Simulation summary

the aqueous equilibrium [Ti(OH)4(H2O)2] + CH3O3S⁻ + H⁺ ⇌ [Ti(CH3O3S)(OH)3(H2O)2] + H2O, ligand, in any protonation state: methanesulfonate by ωB97M-V/SMD//B3LYP-D4 with no outer waters and a literature proton hydration energy (remark: not checked against measurements, and ωB97M-V/SMD's mean absolute error on binding constants is 8.1 log units) => log10 of the equilibrium constant at 25 °C 4.8, standard Gibbs energy of reaction at 25 °C -27.4 kJ/mol
formation of [TiO(C2O4)(OH)2]²⁻ and 2 H2O from [TiO(OH)4]²⁻ and C2H2O4 in aqueous solution, ligand, in any protonation state: oxalate by DLPNO-CCSD(T)/CBS//B3LYP-D4 plus ωB97M-V/SMD solvation with no outer waters (remark: not checked against measurements, and ωB97M-V/SMD's mean absolute error on binding constants is 8.1 log units) => log10 of the equilibrium constant at 25 °C 28.1